Computed values

Q: What does r2SCAN+rVV10 give for Si(100)-p(2×2) + 0.8 HF/nm², adsorbed on the bare buckled-dimer surface (1.18 nm² supercell) (remark: from a provisional projection)?
A: The bond-averaged F-Si ICOHP for added F atoms with Si coordination number 1 is -7.99 eV and the ICOBI_avg (F–Si) for added F with 1 F–Si bonds is 0.65.